Computed values

MACE-MPA-0 (machine-learned potential) gives cubic Br6 Cd2 Cs1 Rb1 in Fm$\bar{3}$m a bulk modulus of 23 GPa.
DFT-PBEsol gives the (100) surface of Ti3Cr2N5 in C2/m (8.5 Å film) a surface energy of 2.7 J/m2.
DFT-PBEsol gives the (100) surface of WMoSi4 in C2/m (8.1 Å film) (remark: doubtful: it includes the strain energy of another functional's geometry) a surface energy of 2.7 J/m2.
PBE+D3(BJ) gives Bi4TeSe5 in R3m a bulk modulus of 40 GPa.
DFT-r2SCAN predicts that cubic Co4 Cu1 Ni1 S8 in F$\bar{4}$3m has a volume of 15 Å³/atom.
DFT-PBEsol gives CuAu-ordered In$_{0.5}$Ga$_{0.5}$Sb in P$\bar{4}$m2 a density of 5.630 g/cm³, a mean distance to the nearest neighbour of 2.707 Å, a mean distance from In to its 4 nearest neighbours of 2.801 Å and a mean distance from Ga to its 4 nearest neighbours of 2.675 Å.
RPBE gives S$_\text{N}$ (site 1 of 2) in monoclinic N3 Sc2 Y1 in C2/m (1 of 15 replaced) (remark: doubtful: it includes the strain energy of another functional's geometry) a substitution energy of 0.3 eV.
SevenNet-0+D3(BJ) (machine-learned potential) gives a (010)-oriented orthorhombic O5 Ta2 surface in Cmmm (13.0 Å thick film) a surface energy of 0.8 J/m2.
DFT-HSE06 gives ScGa2AlN4 in P-42m a calculated widest gap near the Fermi level of 3.665 eV and a calculated gap between filled and empty levels of 3.665 eV.
DFT-PBE gives a (10-10) film of Nb2C (about 8 Å thick, with Ta for the outermost Nb) a work function of 3.7 eV.
DFT-HSE06 predicts that CuAu-ordered InGaP2 in P-4m2 has a calculated band gap of 1.6 eV. In experiments on Ga0.5In0.5P (alloy, F-43m), the band gap is 1.85 eV (direct).
DFT-HSE06 predicts that a 2D sheet of monoclinic I2 Te2 Th1 in C2/m (3L) has a calculated band gap of 1.7 eV.